ωB97M-V//ωB97X-D3(BJ) run on gas-phase dissociation WO2(NEtMe)2⁺ → WO(NEtMe)2⁺ + O (remark: not checked against measurements) finished: dissociation energy D_0 = 5.32 eV
r²SCAN run on wurtzite gallium nitride, diffusion of interstitial Li, path: the lowest for long-range travel along one line, charge +1 (remark: not checked against measurements) finished: migration barrier = 1.16 eV, activation volume for migration (positive when the barrier increases with pressure) = 1.5 Å3, ∂Em/∂ε_biax in the (001) plane, tensile strain positive = -91 meV/%, strain sensitivity of the diffusion (migration) barrier, ∂Em/∂ε, uniaxial stress along [100], tension positive = -31 meV/%
transition-state theory on ωB97M-V//r2SCAN+rVV10 run on amorphous Al₂O₃ with 7.2×10¹⁴ OH/cm², bis(ethylcyclopentadienyl)ruthenium adsorbed on a full inhibitor layer of bis(dimethylamino)dimethylsilane (bound by SiMe2(NMe2)2 + H* → SiC4H12N* + C2H7N; 1.8 per nm²), in-plane cell area 1.11 nm², pressure of the gas 10 Pa (remark: not checked against measurements; one patch of a glass that a learned potential made; the slab has a lower form; with estimated vibrations) finished: log₁₀ of the equilibrium fractional surface coverage of the undissociated molecule at 250 °C, reactions excluded = -7.4
PBEsol on rescaled r2SCAN geometries run on Al (Fm-3m), Cu-B pair (Cu on Al's site and interstitial B), 108-site supercell (remark: not checked against measurements; takes r2SCAN's k-mesh correction, which is too large for this functional; may not be converged with the k-mesh) finished: binding energy of the lowest-energy configuration found (positive = attractive) = 0.059 eV
RPBE//rev-vdW-DF2 run on splitting of adsorbed SiH₂N(C(CH₃)(NCH₃))(CH₃) into surface-bound SiH₂ and N,N'-dimethylacetamidinate fragments on the CsCl-type RuSi(110) face terminated by both ruthenium and silicon, Me-amd: N,N'-dimethylacetamidinate (remark: not checked against measurements) finished: ΔEr (each adsorbed species calculated separately) = 0.42 eV
DD-PBE0 on HSE06 geometries run on 3C-gallium phosphide, P vacancy defect, charge 0, spin 1/2, about Cs symmetry, nucleus: P with 4 Ga at 2.35 to 2.37 Å, 2.36 Å from the atom with the most spin, mean of 2 alike (remark: this charge is never the stable one) finished: net spin within the atom's Voronoi cell = 0.036 electrons
RPBE run on a regular Zn-O bond near the interface of amorphous Al2O3 on amorphous InGaZn4O7, 0.1 Å into the amorphous InGaZn4O7 from interface 2, total charge 0, reaction: Zn-O + H2 → Zn-H + H-O (remark: one path at one site in one model; not checked against measurements) finished: energy of the initial state with respect to the neutral site plus free H₂ = 1.08 eV, transition-state energy, ETS, with the bare neutral site and H₂ in the gas phase as the energy zero = 1.99 eV, final-state energy relative to the isolated neutral site and gas-phase H₂ = 1.06 eV
RPBE + dilute-defect thermodynamics run on intermetallic Al₄Ca (No. 139), Ca-on-Al antisite, site point group 4mm, Wyckoff multiplicity 4 (remark: not checked against measurements) finished: apparent activation energy of defect formation at 300 °C in the perfectly stoichiometric compound = 3.29 eV, Arrhenius formation energy at 300 °C in Al-rich material (0.2 at.% excess Al) = 3.92 eV, Arrhenius formation energy at 300 °C in Ca-rich material (0.2 at.% excess Ca) = 0.56 eV